the yttrium chromium nitride Y2CrN [R-3m, rhombohedral] was studied in HSE12s, where its lowest optical phonon at the zone centre (negative if imaginary) equals 66.47 cm⁻¹.
Within PBEsol, the Li-Mg-La-Pd compound LiMgLaPd2 [I-4m2, tetragonal] (+0.8% uniaxial deformation along [100]) is found to have a lowest optical phonon at the zone centre (negative if imaginary) of 80.31 cm⁻¹.
Within MACE-MPA-0 (machine-learned potential), the calcium platinum oxide Ca3PtO4 [I4/mmm, tetragonal] is found to have a lowest optical phonon at the zone centre (negative if imaginary) of -178.1 cm⁻¹.
ordered Ga0.375Al0.625 [Cmmm, orthorhombic] was studied in HSE06 (remark: doubtful: it relaxed to a cell whose proportions differ from the given one's by over 8%), where its lowest optical phonon at the zone centre (negative if imaginary) equals 84.75 cm⁻¹.
the hafnium germanide Hf2Ge [I4/mcm, tetragonal] (-0.5% uniaxial deformation along [110]) was studied in PET-MAD-S 1.6 (machine-learned potential), where its lowest optical phonon at the zone centre (negative if imaginary) equals 81.63 cm⁻¹.
Within PBEsol, the scandium tin telluride ScSnTe [P4/nmm, tetragonal] (at a pressure of 2 GPa) is found to have a lowest optical phonon at the zone centre (negative if imaginary) of 46.29 cm⁻¹.
Within GFN1-xTB (tight binding), B5N2P2As [I-4m2] (at 5 GPa) is found to have a lowest optical phonon at the zone centre (negative if imaginary) of 168.9 cm⁻¹.
Within PET-OMat-S+D3(BJ) (machine-learned potential), Sb2Se2Te [R3m, rhombohedral] (-3% uniaxial deformation along [0001]) is found to have a lowest optical phonon at the zone centre (negative if imaginary) of 52.75 cm⁻¹.